- a shorted capacitor of polar (Pca21) Hf0.5Zr0.5O2 (001) between O-ended RuO2(100) electrodes, 8 cation planes thick, ordered alloy, rutile RuO2 strained to fit the film, abrupt single-domain model, polarization counted from cubic fluorite, with 1/2 O added and 1/2 H added for each outermost cation at its top interface, polarized toward the top interface, at the interface that the polarization points away from: r2SCAN+rVV10 (remark: not checked against measurements) distance from the film's outermost cations to the electrode's first plane 1.73 Å, buckling of the electrode's first plane 0.31 Å, Bader charge of the nearer half of the electrode -0.44 e/nm², mean Bader charge of the film's outermost O -1.00 e, greatest height of the film's O beyond its outermost cations 1.58 Å
- α-cristobalite SiO₂(101) at a hydroxyl coverage of 4.9 nm⁻² (one OH per silanol Si), reaction O-H* + O-AlMe2* → (O)2AlMe* + CH4 (later ligand exchange; following O-H* + AlMe3 → O-AlMe2* + CH4; the grafted Al is bonded to one O and one OH of the surface), computational cell spanning 1.63 nm^2: transition-state theory on HSE06-D3(BJ)//r2SCAN+rVV10 with a ωB97M-V cluster correction (remark: r2SCAN+rVV10 missed its lab check on barriers) log10 of the rate constant of crossing the barrier in s⁻¹ (100 °C) 5.1, log10 of the rate constant of crossing the barrier in s⁻¹ (200 °C) 6.9, log10 of the rate constant of crossing the barrier in s⁻¹ (300 °C) 8.0, log10 of the rate constant of crossing the barrier in s⁻¹ (400 °C) 8.8
- the reaction HCOOH* → HCO* + OH* on Ir(211) precovered with 1.6 acac per nm², 1.82 nm² cell, acac: acetylacetonate: optB88-vdW//rev-vdW-DF2 (remark: the same calculation in rev-vdW-DF2 missed its lab check on clean surfaces' barriers; the layer rearranges into a lower form than its reference; the layer has a lower arrangement that the search missed; counts from the reactant's rearranged layer; the top may be too high, as its layer is in a higher form than the reactant's; the search may have missed a lower arrangement of the layer) activation barrier from the adsorbed reactant 0.66 eV
- monoclinic HfO2 [P21/c], F on O's site next to In on Hf's site, charge +1, spin 1/2, on the O site with 3 Hf at a mean 2.08 Å, about C1 symmetry, nucleus: Hf with 7 O at 2.04 to 2.26 Å, 2.26 Å from the atom with the most spin: DD-PBE0 on HSE06 geometries (remark: the isotropic part lacks core polarization) isotropic ¹⁷⁷Hf hyperfine coupling a -12.8 MHz, axial ¹⁷⁷Hf hyperfine coupling b (A∥ = a + 2b) -0.60 MHz
- gaseous SnBr3, name: tin tribromide: G0W0@ωB97X-D3(BJ)//ωB97X-D3(BJ) (remark: not checked against measurements) binding energy of occupied level 1 (counted from the highest, with levels of like energy grouped) 9.2 eV, binding energy of occupied level 2 (counted from the highest, with levels of like energy grouped) 11.0 eV, binding energy of occupied level 3 (counted from the highest, with levels of like energy grouped) 11.2 eV, binding energy of occupied level 4 (counted from the highest, with levels of like energy grouped) 11.4 eV, binding energy of occupied level 5 (counted from the highest, with levels of like energy grouped) 11.7 eV, binding energy of occupied level 6 (counted from the highest, with levels of like energy grouped) 12.1 eV
- baddeleyite (zirconium oxide), germanium-lanthanum pair (Ge_Zr–La_Zr), charge -1, atom: O with 3 Zr at 2.03 to 2.10 Å, 3.0 Å from the defect: PBEsol ΔSCF on r2SCAN geometries (remark: such values missed their lab check) core-level O 1s binding-energy shift (relative to the same site in the perfect crystal) -0.85 eV, core-level O 1s binding-energy shift (relative to the mean over O's sites in the perfect crystal) -0.63 eV
- amorphous oxide with a metal composition of In:Ga:Zn = 1:3:2, O atom (bonded to 2 Ga and 2 Zn; 3.65 Å from the defect) at an O vacancy (charge +2; the missing O was bonded to 2 Ga and 1 Zn; nearest metals Ga at 1.9 Å, Zn at 2.6 Å, Ga at 2.6 Å, Ga at 3.3 Å and Zn at 3.4 Å): DFT (r2SCAN) (remark: such values missed their lab check; a learned potential made the glass) quadrupole coupling C_Q of ¹⁷O 2.59 MHz, field-gradient asymmetry η 0.47
- α-Al2O3 [R-3c], Mg on Al's site next to N on O's site, charge +1, spin 1/2, about C1 symmetry, nucleus: N with 1 O at 1.42 Å, 2 Al at 1.93 to 2.06 Å and 1 Mg at 2.15 Å, part of the defect and with the most spin: hybrid DFT (HSE06) isotropic ¹⁴N hyperfine coupling a 31.3 MHz, axial ¹⁴N hyperfine coupling b (A∥ = a + 2b) 39.6 MHz, quadrupole coupling eQVzz/h of ¹⁴N -7.55 MHz, field-gradient asymmetry η 0.52, net spin on the atom (in its Voronoi cell) 0.740 electrons, net s spin on the atom (in its PAW sphere) 0.021 electrons
- Ir(CH₃N₅)(OH)(H₂O)₄²⁺ (aq), octahedral, singlet, ligand bound by 1 ring N, protonated at ring N; ligand, in any protonation state: 5-aminotetrazolate: ωB97M-V/SMD//B3LYP-D4 with 12 explicit outer waters (remark: a structure keeps a stray imaginary mode) total intrinsic atomic orbital charge on the outer waters 0.60 e
- zinc-blende GaP [F-43m], Si on Ga's site next to a vacancy of Ga, charge +1, spin 3/2, about Cs symmetry, nucleus: P with 1 Si at 2.26 Å and 2 Ga at 2.40 Å, 3.87 Å from the atom with the most spin: hybrid DFT (HSE06) (remark: the ground state is unsure) net spin on the atom (in its Voronoi cell) 0.252 electrons, net s spin on the atom (in its PAW sphere) 0.027 electrons, net p spin on the atom (in its PAW sphere) 0.133 electrons, net d spin on the atom (in its PAW sphere) 0.001 electrons
- 4H-carborundum, phosphorus-titanium pair (P_Si–Ti_Si), 4H polytype, charge 0, spin 1/2, on the quasi-cubic site of Si and the quasi-cubic site of Si, about C1 symmetry, nucleus: Si with 4 C at 1.87 to 1.90 Å, 3.03 Å from the atom with the most spin: r2SCAN on HSE06 geometries (remark: the isotropic part lacks core polarization) isotropic ²⁹Si hyperfine coupling a -26.6 MHz, axial ²⁹Si hyperfine coupling b (A∥ = a + 2b) -0.81 MHz
- amorphous In₂O₃ (a-In₂O₃), In atom (bonded to 4 O at 2.04 to 2.12 Å) (the lower in coupling of 2 such), quenched, defect-free, sample ID 7: r2SCAN with semicore states (remark: such values missed their lab check, which had only other elements; a learned potential made the glass) quadrupole coupling C_Q of ¹¹⁵In 181 MHz
- zinc-blende indium monophosphide, carbon on the indium site (C_In), off-centre C configuration, q = -1, n_def = 1 × 10^20 cm^-3, phonon–electron scattering omitted: r2SCAN + T-matrix and Boltzmann transport (remark: this method missed its lab check on dopants that give free carriers; the defect's scattering is probably a little low; rough, as its electronic state depends on the k-points) mean phonon-defect scattering rate (0.5 THz) 0.12 ns⁻¹, mean phonon-defect scattering rate (1 THz) 3.2 ns⁻¹, mean phonon-defect scattering rate (1.5 THz) 47 ns⁻¹, mean phonon-defect scattering rate (2 THz) 78 ns⁻¹, mean phonon-defect scattering rate (3 THz) 140 ns⁻¹
- Ru segregated at the Σ9 (221)[1-10] symmetric tilt grain boundary in fcc Rh, Γ = 1/0.87 atoms/nm²: DFT (r2SCAN) (remark: only its sign was checked against measurements; the host has moments that may be an artifact) Rice-Wang change in the work of separation per solute atom (negative if embrittling) (solute at its most stable site on either fracture surface) -0.05 eV, change in the work of separation per area (solute at its most stable site on either fracture surface) -0.01 J/m²
- GaN (wurtzite), Zn content 16.7% and Ge content 16.7% of cation sites, stress-free, one Ga₃₂Zn₈Ge₈N₄₈ SQS, homogeneous ferroelectric reversal along the path through the layered-hexagonal nonpolar reference: DFT-LDA (remark: the same calculation in r2SCAN+rVV10 missed its lab check; real films switch at far lower fields) intrinsic coercive field from the path's steepest slope (forward) 40.3 MV/cm, intrinsic coercive field from the path's steepest slope (backward) 40.3 MV/cm
- diamond cubic elemental silicon, boron-gallium pair (B_Si–Ga_Si), total magnetic moment 1 μB for q = -1 and 0 μB for q = -2: HISS (remark: the pair isn't bound at some charges; such values missed their lab check) vertical emission energy if radiative (electron capture at charge -1) 0.46 eV, vertical photoionization energy (electron release from charge -2) 1.02 eV, vertical emission energy if radiative (hole capture at charge -2) 0.40 eV, vertical photoionization energy (hole release from charge -1) 0.96 eV
- dinickel silicide (Ni₂Si) [Pnma, #62], manganese interstitial migration, b is the shortest and c the longest lattice vector: RPBE on r2SCAN geometries (remark: not checked against measurements) migration barrier (along [010]) 0.80 eV, migration barrier (in all three dimensions) 0.91 eV, solution energy at the highest saddle (against bulk Mn) 3.92 eV
- the gas-phase reaction Mo(CO)5 + B(OH)(OSiH3)2 → MoH(OB(OSiH3)2)(CO)5, second reactant: a molecular model of boron's hydroxyl; surface modeled: silica: PBE0-D3(BJ)//ωB97X-D3(BJ) (remark: not checked against measurements; the path may end in a higher isomer of the product) reaction enthalpy at 298 K 4.1 kJ/mol
- reaction Ta(N(CH3)2)5(g) + 31/9 [Al(CH3)2Cl]2(g) + 2 H2(g) → Al3Ta(s) + 4/9 Al(CH3)3(g) + 31/9 Al(CH3)Cl2(g) + 5 CH3NCH2(g) + 9 CH4(g): ωB97M-V with measured sublimation enthalpies and rev-vdW-DF2's formation energy of the solid (remark: this method missed its lab check) reaction enthalpy at 298 K 5.14 eV
- In-Ga-O in the amorphous phase (In:Ga at. ratio 1:5), Ga atom (bonded to 4 O and 1 H; to 4 O without the defect; 1.63 Å from the defect) at an O vacancy holding one H (charge -1; as H on metal; the missing O was bonded to 3 Ga; nearest metals Ga at 1.6 Å, Ga at 1.8 Å, Ga at 2.5 Å, Ga at 3.4 Å and Ga at 3.6 Å): HSE06 on r2SCAN geometries (remark: such values missed their lab check; a learned potential made the glass; metals trap two of the electrons, and in HSE06 such forms are almost never as stable as charge +1) quadrupole coupling C_Q of ⁷¹Ga 13.0 MHz
- amorphous oxide with a metal composition of In:Ga:Zn = 2:3:1, O atom (neighbours Ga at 1.78 Å (which has 4 O), In at 2.05 Å (5 O), In at 2.18 Å (6 O)), quenched, defect-free, sample ID 5: DFT (r2SCAN) (remark: not checked against measurements; a learned potential made the glass) initial-state O 1s binding-energy shift (relative to its element's mean in the defect-free film) -0.18 eV
- Si₃N₄ on polar-face Al₀.₂₅Ga₀.₇₅N, Al atom (bonded to 1 H at 1.75 Å and 4 N at 1.93 to 2.00 Å; bonded to the added H; 3.2 Å into the Al0.25Ga0.75N from the interface at the metal face (0001) of Al0.25Ga0.75N) at interstitial H (charge -1; 2.6 Å into the Al0.25Ga0.75N from the interface at the metal face (0001) of Al0.25Ga0.75N) in a stack: PBEsol ΔSCF on HSE06 geometries (remark: atoms' shifts narrowly missed their lab check; one small model of the interface; the frozen core made Al's shifts 12% off in test molecules) core-level Al 2p binding-energy shift (relative to the same atom without the defect) -0.66 eV, initial-state part of the Al 2p shift (relative to the same atom without the defect) -0.58 eV, final-state (screening) part of the Al 2p shift (relative to the same atom without the defect) -0.08 eV
- nucleophilic cleavage by F⁻ of the Si–N bond in the SiF₃-NHSiH₃ cluster model of Si3N4 in aqueous media, plus 2 explicit H2O, etchant conc. 1 M, proceeding associatively: ωB97M-V/C-PCM//B3LYP-D4 (remark: this method missed its lab check) Gibbs energy of the reactant complex relative to the separated reactants (25 °C) 17.0 kJ/mol, Gibbs energy of the first transition state relative to the separated reactants (Si-F forms, 25 °C) 17.2 kJ/mol, Gibbs energy of the first intermediate relative to the separated reactants (adduct, 25 °C) -51.0 kJ/mol, Gibbs energy of the second intermediate relative to the separated reactants (adduct, 25 °C) -16.8 kJ/mol, Gibbs energy of the third transition state relative to the separated reactants (2 H transfers, 25 °C) -1.4 kJ/mol, Gibbs energy of the third intermediate relative to the separated reactants (adduct, 25 °C) -71.8 kJ/mol
- anatase TiO₂ supercell of 16 formula units with 1 Y and 1 Sb substituting for Ti, lowest-energy configuration found, zero stress, space group C2: DFT (PBEsol) (remark: not checked against measurements) lowest zone-center optical phonon (48-atom cell, no LO-TO splitting) 56 cm-1, highest zone-center optical phonon (48-atom cell, no LO-TO splitting) 826 cm-1
- AlN(10-10), with one NH2 on each top Al and one H on each top N, N atom (in C2H8AlN2; bonded to H, N and Al; accepting 2 H bonds from N, donating an H bond to N) of the adsorbed product of the step N-AlEt2* + N2H4 → N-AlEt(NHNH2)* + C2H6 (earlier: AlEt3 monomer binds at N-H and loses Et as C2H6), coverage 1.08 per nm²: HSE06 ΔSCF on r2SCAN+rVV10 geometries (remark: its lab check passed, but had no case like this; the product may have lower forms) core-level N 1s binding energy (from the vacuum level of the adsorbate-free surface, calibrated to one measured line) 402.26 eV, core-level N 1s binding-energy shift (relative to the substrate's own line) 1.32 eV
- PH₂* → PH* + H* step on a η2-CuAl(001) slab with Al/Cu termination, Miller indices referred to axes b < c < a: rev-vdW-DF2 (remark: not checked against measurements) reaction energy (each species adsorbed separately) -0.03 eV
- ZrSiO4 [I41/amd], Y on Si's site: hybrid DFT (HSE06) (remark: this charge state isn't settled) distance from the Y atom to its nearest neighbour, O (charge +1) 2.01 Å, displacement of the Y atom from the lattice site (charge +1) 0.66 Å
- β-Si3N4 [P63/m], Si on N's site next to Ti on Si's site, charge +3, spin 1, on the N site with 3 Si at a mean 1.74 Å, about Cs symmetry, nucleus: Si with 4 N at 1.70 to 1.76 Å, 2.8 Å from the atom with the most spin: hybrid DFT (HSE06) net spin on the atom (in its Voronoi cell) 0.009 electrons, net d spin on the atom (in its PAW sphere) 0.003 electrons
- Ag substituting for Al at the coincidence interface of Al-terminated θ-CuAl2(001) with two sheets of graphene, one solute atom per 1.08 nm², matched at 3:20 surface cells, rotated by 15°, graphene strained by 3.5% and -0.4%: r2SCAN+rVV10 (remark: not checked against measurements; an idealized interface, with no sites tried inside the graphene) segregation energy from a substitutional site in bulk CuAl2 (negative if bound) (most stable site) -0.29 eV
- interstitially incorporated Bi in amorphous Ir₄₅Ta₅₅, starting positions at the largest voids, after relaxation, mean over sites: PBEsol on r2SCAN geometries (remark: not checked against measurements; a learned potential made the glass) solution energy (against bulk Bi) 1.99 eV, solution energy at the easiest hop's saddle (against bulk Bi) 3.61 eV
- the aqueous equilibrium [TaO(OH)4(H2O)]⁻ + C6H6O ⇌ [Ta(C6H5O)(OH)5]⁻ + H2O, ligand, in any protonation state: phenolate: r2SCAN-D4/SMD//B3LYP-D4 with 12 explicit outer waters (remark: not checked against measurements, and ωB97M-V/SMD's mean absolute error on binding constants is 2.5 log units) log10 of the equilibrium constant at 25 °C 3.5
- non-crystalline InGaZnO₄, one Kr atom: r2SCAN+rVV10 (remark: not checked against measurements; a learned potential made the glass; in some cells a lower path may be missing, or the gas only turns or shifts at the saddle, or one of the path's saddles is unconfirmed, so the barrier may be too low) barrier to permeation (highest point of the easiest path through the glass, relative to the free gas, median over 5 cells) 4.72 eV, barrier to permeation with zero-point energy (highest point of the easiest path through the glass, relative to the free gas, median over 5 cells) 4.74 eV